Simulation summary

r²SCAN predicts that manganese metagermanate (R3c) (at 10 GPa) (remark: not the ground state) has a ΔV/V_0 of -4.399 %. HSE predicts that α-bismuth(III) selenide (at 1.5 GPa) has a computed minimum direct band gap of 0.438 eV. In experiments on Bi2Se3 (tetradymite, R-3m) at ambient pressure, the band gap is 0.27 eV (298 K).